An O atom (bonded to 1 In and 3 Zn at 1.92 to 2.18 Å) in a-In–Ga–Zn–O with cation ratio In:Ga:Zn = 1:2:1 (defect-free, quenched sample 7) was studied in r²SCAN (remark: such values missed their lab check; a learned potential made the glass), where its ¹⁷O NMR quadrupolar coupling parameter C_Q equals -2.51 MHz and its quadrupolar asymmetry parameter η_Q equals 0.34. Within r2SCAN+rVV10, the reaction O-H* + ZrCp(NMe2)3 → O-Zr(C5H5)(NMe2)2* + HNMe2 (first ligand exchange) on hydroxylated β-Ga2O3(010) with 5.8 terminal and 5.8 bridging OH/nm² (1.37 nm² cell) (remark: this method missed its lab check on barriers; a barrierless path may exist; a lower path may exist) is found to have an activation energy with respect to the adsorbed reactant of 0.19 eV, a transition state energy with respect to the isolated reactants of -1.09 eV and a reverse barrier from the adsorbed products of 0.69 eV.